{"formula": "Ti₃VO₈", "sg": "#65", "case": "Vac_{O}⁰ defect (site 2 of 3), supercell size: 24 atoms", "xc": "DFT (PBEsol)", "total magnetic moment per cell [Bohr magnetons]": 3.95, "max. atomic spin moment m_s [Bohr magnetons]": 1.105}
{"formula": "sodalite-type Ca₄Al₆O₁₃", "case": "F_{O} defect (4-fold site), on 1 of 26 sublattice sites", "xc": "DFT (PBE)", "remark": "doubtful", "total magnetic moment per cell [Bohr magnetons]": 0.406, "max. atomic spin moment m_s [Bohr magnetons]": 0.006}
{"formula": "ordered Mg₀.₂₅Cd₀.₅Zn₀.₂₅S", "sg": "#6", "case": "V_{Mg}⁰ defect, -1.2% biaxial strain in the (001) plane ({10-10} of the parent hexagonal lattice), 32-atom supercell", "xc": "DFT (PBEsol)", "remark": "doubtful: the moment doesn't fit the electron count, so bands are partly filled on this k-mesh", "total magnetic moment per cell [Bohr magnetons]": 0.656, "max. atomic spin moment m_s [Bohr magnetons]": 0.079}
{"formula": "Y₃Sc₄InN₈", "sg": "#47", "case": "V_{Y}⁰ defect (site 2 of 3), supercell size: 32 atoms", "xc": "DFT (PBEsol)", "remark": "doubtful: the moment doesn't fit the electron count, so bands are partly filled on this k-mesh", "total magnetic moment per cell [Bohr magnetons]": 0.525, "max. atomic spin moment m_s [Bohr magnetons]": 0.082}
{"formula": "SrWO4", "sg": "I41/amd", "case": "V substituting for W, 25% V", "xc": "DFT (PBE)", "total magnetic moment per cell [Bohr magnetons]": 1, "max. atomic spin moment m_s [Bohr magnetons]": 0.207}
{"formula": "ordered Ga₀.₅Al₁.₅O₃", "sg": "#146", "case": "Zn_{Ga} defect, on 1 of 4 sublattice sites", "xc": "DFT (PBE)", "total magnetic moment per cell [Bohr magnetons]": 1, "max. atomic spin moment m_s [Bohr magnetons]": 0.108}
{"formula": "GaAlO₃", "sg": "#155", "case": "V_{Ga}⁰ defect, supercell size: 40 atoms", "xc": "DFT (PBE)", "total magnetic moment per cell [Bohr magnetons]": 3, "max. atomic spin moment m_s [Bohr magnetons]": 0.417}
{"formula": "La₂TiBiO₆", "sg": "#146", "case": "Sn_{Ti} defect, on 1 of 4 sublattice sites", "xc": "DFT (PBEsol)", "total magnetic moment per cell [Bohr magnetons]": 4, "max. atomic spin moment m_s [Bohr magnetons]": 0.106}